Computed values

Calculations on Mg$_3$SnO (Pm$\bar{3}$m) with PET-OMAD-S (machine-learned potential) (remark: without LO-TO splitting) yield a highest optical phonon frequency at Γ of 321 cm⁻¹.
Calculations on ordered InSb$_{0.75}$P$_{0.25}$ (Cm) (+2% uniaxial strain along [001]) with AM05 yield a calculated E$_g$ of 0.00 eV.